With RPBE ΔSCF on r2SCAN+rVV10 geometries, we obtain for a surface Ru atom (bonded to 9 Ru, and to Cl of the adsorbate; 1.2 Å below the adsorbate-free surface's top heavy atom; one of 2 alike) beside intact adsorbed InCl3 on Ru(0001) surface with a 1/4 ML p(2×2) oxygen adlayer in hcp hollow sites (adsorbate coverage of 0.99 per nm²) (remark: its lab check passed, but had no case like this; partly dissociated, with a bond stretched by over 18%; at best metastable, as a reacted form is lower) a core-level Ru 3d5/2 binding energy (from the Fermi level, calibrated to one measured line) of 279.73 eV and a core-level Ru 3d5/2 binding-energy shift (relative to the substrate's own line) of -0.27 eV.